| Compound | Space group | Functional | Average bond length from Rb to its 7 closest atoms [Å] |
|---|---|---|---|
| CsRb3Au2Bi2 | Pm | r2SCAN meta-GGA | 3.816 |